Simulation summary

With r²SCAN, we obtain for triclinic NaTaWN4 (P-1) an energy of formation of -0.8 eV per atom. Calculations on triclinic HfTaMoSe6 (P-1) with r²SCAN+rVV10 yield an energy of formation of -1.0 eV per atom.